First-principles data

| Compound | System | Method | Remark | Shortest Mg–O bond length [angstrom] | Longest Mg–O bond length [angstrom] | Mg–Cl bond length to the adsorbate [angstrom] |
|---|---|---|---|---|---|---|
| bare MgO(100) | surface Mg atom (bonded to 5 O, and to Cl of the adsorbate; 0.3 Å above the adsorbate-free surface's top heavy atom) beside reacted SiMe3Cl (split into C3H9Si (on O) and Cl (on Mg)), coverage 0.71 per nm² | r2SCAN+rVV10 | other products may be lower | 2.13 | 2.40 | 2.39 |